Calculated properties

Calculations on Zn2Cu2LaMg in P-3m1 with HSE06 yield a calculated band gap of 0.00 eV.
With WC, we obtain for SrPbAlTaO6 in F-43m a formation energy of -2.71 eV/atom.
With MACE-MPA-0 (machine-learned potential), we obtain for In2AlBNP3 in Cm a bulk modulus of 66 GPa.
With HSE06, we obtain for Zn3Mg2S3Te2 in R3m a lattice constant a of 4.126 Å, a lattice constant c of 50.14 Å, a density of 4.016 g/cm³, a mean distance to the nearest neighbour of 2.446 Å, a shortest distance from Mg to its first shell of neighbours of 2.470 Å and a longest distance from Mg to its first shell of neighbours of 2.478 Å.
With MACE-MPA-0 (machine-learned potential), we obtain for Hg6S3Se2Te in P3m1 a formation energy of -0.15 eV/atom.
Calculations on ordered Ba0.25Ca0.75Pb2 in R32 with rev-vdW-DF2 (remark: doubtful: it includes the strain energy of another functional's geometry) yield a formation energy of -0.15 eV/atom.
With r2SCANh, we obtain for LuFrTe2 in P63/mmc a calculated smallest direct gap of 2.501 eV.
Calculations on Zr2WTaC4 in P2/m (constrained to the TaWV2C4 lattice) with GGA-PBEsol yield a phonon-limited resistivity at 300 K of 13.5 μΩ cm.
With r²SCAN, we obtain for InLa2CaN in P4/mmm a density of states within about 0.2 eV of the Fermi level of 0.348 states/eV per atom, a Drude plasma energy (mean over directions) of 1.679 eV, a Drude plasma energy (in the basal plane) of 1.726 eV, a resistivity times mean free path, ρλ (mean over directions) of 60.33 10⁻¹⁶ Ω m², a resistivity times mean free path, ρλ (in the basal plane) of 57.08 10⁻¹⁶ Ω m² and a resistivity times mean free path, ρλ (along c) of 68.09 10⁻¹⁶ Ω m².
With GGA-PBEsol, we obtain for ordered Mg0.2Cd0.8S in R3m a hole mass (harmonic mean over directions) of 0.369 m_e, a shear modulus (Hill average) of 17.66 GPa, a Young's modulus (Hill average) of 48.29 GPa, an elastic constant C11 of 90.30 GPa and an elastic constant C12 of 48.74 GPa.
Calculations on Zn3HgBe2Te6 in P3m1 with r²SCAN yield a density of 5.903 g/cm³, a mean distance to the nearest neighbour of 2.575 Å, a lattice constant a of 4.258 Å, a lattice constant c of 21.14 Å and a mean distance from the Be site to its 4 nearest neighbours of 2.541 Å.
Calculations on AlNi4Co2Ge5 in I4/mmm with PET-OMat-S (machine-learned potential) yield a volume of 12.6 Å³/atom.